Simulation summary

compound & space group & system & functional & remark & result & expt. \\
\hline
Ba$_2$PdCuP$_2$ & P$\bar{6}$m2 & - & HSE & - & atomic volume 24 Å3/atom & - \\
W$_2$TiSi$_2$C$_5$ & R3m & ε_[0001] = +3%, uniaxial & PET-MAD-S 1.6 (machine-learned potential) & without LO-TO splitting & highest phonon wavenumber at q = 0 (without LO–TO splitting) 758 1/cm & - \\
Ba$_3$AlO$_5$ & I4/mcm & - & MACE-MPA-0 (machine-learned potential) & - & compression modulus 67 GPa & - \\
Mg$_2$Cu & P6$_3$/mmc & - & HSE & - & theoretical bandgap energy 0.0 eV & Mg2Cu (Fddd): band gap = 0 eV (metallic, no gap) \\
MoRh6Al & P4/mmm & - & GGA-PBEsol & - & atomic volume 14 Å3/atom & - \\
Ga$_4$InSb$_5$ & Imm2 & - & r²SCAN & - & atomic volume 30 Å3/atom & - \\
TaNbFe & Imma & - & SG4 & - & atomic volume 15 Å3/atom & - \\
monoclinic zinc molybdenum oxide & - & uniaxial ε_[001] = +3%, ε$_⊥$ = 0 & HSE & - & average nearest-neighbour interatomic distance 1.844 Å; smallest first-neighbour distance of oxygen 1.756 Å; d$_{max}$ from O to its first coordination shell 2.193 Å & - \\